Calculated properties

r²SCAN+rVV10 gives Cs2USe3 in C2/m a volume of 36.1 Å³/atom.
DFT (r2SCAN) gives Rh2PtAl in Cmmm a resistivity times mean free path along worst axis of 8.76 ×10⁻¹⁶ Ω m².